First-principles data

Calculations on palladium in an interstitial position in AlN with r2SCAN yield an effective volume of one added palladium atom of 18.0 Å³ and a change in total magnetic moment of the cell on adding one Pd atom of 0.00 Bohr magnetons.

With r2SCAN, we obtain for interstitial Pd in ZnZr6N4 (space group Cmcm) (remark: with one Zn atom pushed out of its site) an effective volume of one added palladium atom of 18.9 Å³.

Calculations on palladium in an interstitial position in cubic Sc$_{4}$C$_{3}$ (space group I$\bar{4}$3d) with r2SCAN yield an effective volume of one added palladium atom of 30.5 Å³ and a change in total magnetic moment of the cell on adding one Pd atom of 0.00 Bohr magnetons.